Q: What does PBE0-D3(BJ)/SMD//B3LYP-D4 give for the aqueous cleavage of the Zn-S bond of Zn(OH)(H2O)2-SH (a cluster model of ZnS) by HF (3 further explicit waters, etchant at 1 mol/L, a path on which the metal first binds the new group) (remark: this method missed its lab check; the change with temperature is unreliable; the metal has fewer neighbors than in many solids, so may react far more easily than its film; the metal may hold too few waters; ωB97M-V's barriers on metals are below measured ones)?
A: The log10 of the Eyring rate per bond in s⁻¹ (80 °C, 1 mol/L of etchant) is 2.0.

Q: What does PBE0-D3(BJ)/SMD//B3LYP-D4 give for the aqueous cleavage of the Si-N bond of Si(OH)3-NHSiH3 (a cluster model of silicon nitride) by water (no further explicit waters, etchant at 1 mol/L, direct path with no adduct) (remark: this method missed its lab check; the change with temperature is unreliable; ωB97M-V's Si-N barriers are far below those from measured etch rates)?
A: The log10 of the Eyring rate per bond in s⁻¹ (80 °C, in pure water) is -6.9 and the log10 of the Eyring rate per bond in s⁻¹ (160 °C, in pure water) is -4.0.